First-principles data

Compound; Symmetry; Functional; Formation energy [eV per atom]
rhombohedral CsC6; R-3m; r2SCAN+rVV10; -0.09
trigonal AgScP2S6; P-31c; HSE06+D3; -0.79
orthorhombic Th2Co2Tl; Pmmn; r2SCAN+rVV10; -0.16
tetragonal GdCu2Sn2; P4/nmm; DFT (r2SCAN); -0.37
hexagonal TlHf2ZrS6; P-62m; DFT (r2SCAN); -1.62
tetragonal AcCo2Ge2; I4/mmm; DFT (r2SCAN); -0.47
Ti3Nb2Ge3; P63/mcm; DFT (r2SCAN); -0.64
PrNi2P2; I4/mmm; DFT (r2SCAN); -1.04